With PBEsol, we obtain for a (110) thin film of Ca2PdAu (about 10 Å thick, with Sc for the outermost Ca) a mean nearest-neighbour (NN) spacing of 2.753 Å, a thickness t measured between outermost atomic centres of 7.263 Å and a distance from a substituted site to the nearest host atom in the film of 2.593 Å.
Calculations on Ti4TaW13 [P3m1] (close pair) with CHGNet 0.3.0 (machine-learned potential) (remark: doubtful: the cells may differ in a second way, such as a distortion that only some of them made, so their differences needn't come from the stated change) yield an E(pair) − E(isolated defects) of 0.253 eV.
Calculations on CaAg2GeS4 [I222] with PBEsol (remark: without LO-TO splitting) yield a highest optical phonon frequency at Γ of 382 1/cm.
Calculations on the (11-20) surface of Pd2NiAu [R-3m] (9.6 Å film) with HSE06 yield a work function Φ of 4.6 eV.
Calculations on a neutral missing thallium atom (v_Tl) in Li2TlI3 [P-4m2, tetragonal] (48-atom cell, from the pure elements) with r2SCAN+rVV10 yield a ΔEf of 2.3 eV.
Calculations on the (11-20) facet of Co3Zn [R-3m, rhombohedral] (5.0 Å film) with SevenNet-l3i5 (machine-learned potential) yield a surface formation energy of 2.1 J m-2.
With HISS, we obtain for the (001) facet of Ni2Cu [I41/amd, tetragonal] (5.2 Å film) a D(E) averaged from about 0.2 eV below to about 0.2 eV above EF of 0.158 states/eV per atom, a spin polarization near the Fermi level of 9.71 % and a highest spin magnetic moment among all atomic sites of 0.948 μ_B.
Calculations on a neutral missing molybdenum atom (v_Mo) (next to 8 Mo) in Mo8Ru [I4/mmm, tetragonal] (27-atom cell, Ru-rich) with HSE06 (remark: doubtful: it includes the strain energy of another functional's geometry) yield a ΔEf of 3.1 eV.
With SOGGA, we obtain for Re substituting for Hf in rock-salt HfC [Fm-3m] (1 in 16) a D(E) averaged from about 0.4 eV below to about 0.4 eV above EF of 0.268 states/eV per atom.
With HSE06, we obtain for a neutral Sn interstitial in AuInSn [Cm] (36-atom cell) a D(E) averaged from about 0.4 eV below to about 0.4 eV above EF of 0.303 states/eV per atom.
Calculations on a nanosheet of Cu2VS4 [P-42m, tetragonal] (1 layer) with LDA yield a cleavage energy Ecl of 0.3 J m-2.
Calculations on aluminum incorporated on the cobalt sublattice (Al_Co) in ZrTaCo4 [F-43m, cubic] (1 in 16) with HSE06 yield a D(E) averaged from about 0.4 eV below to about 0.4 eV above EF of 0.496 states/eV per atom, a spin polarization near the Fermi level of 36.32 %, a total spin magnetic moment of the cell of 18.18 μ_B and a highest spin magnetic moment among all atomic sites of 1.777 μ_B.
Calculations on the (10-10) facet of Co (cobalt) [P6/mmm, hexagonal] (11.2 Å film) with r2SCAN yield a work function Φ of 4.6 eV. When Co (P63/mmc) is measured, the work function is 4.97 eV (measured in UHV).
With r2SCAN, we obtain for Mn2Ni4Au2N [I4/mmm, tetragonal] (remark: not the ground state) a D(E) averaged from about 0.4 eV below to about 0.4 eV above EF of 0.542 states/eV per atom, a spin polarization near the Fermi level of -16.96 % and a highest spin magnetic moment among all atomic sites of 3.627 μ_B.
Calculations on Pt5CdSi [P4/mmm] with r2SCAN yield a calculated band gap of 0.0 eV.
With PBEsol, we obtain for a neutral missing aluminum atom (v_Al) (next to 4 P) in GaAl3P3Sb [P3m1, trigonal] (32-atom cell) (remark: doubtful: the moment doesn't fit the electron count, so bands are partly filled on this k-mesh) a total spin magnetic moment of the cell of 0.766 μ_B and a highest spin magnetic moment among all atomic sites of 0.099 μ_B.